DFT results

wurtzite aluminum nitride (space group No. 186), N–Si complex (N<sub>i</sub>–Si<sub>Al</sub>), charge +1, spin 1/2, about Cs symmetry, nucleus: Al with 5 N at 1.90 to 2.17 Å, 2.17 Å from the atom with the most spin / r2SCAN on HSE06 geometries (remark: the sign means little, as η is near 1) / e²qQ/h of ²⁷Al -3.44 MHz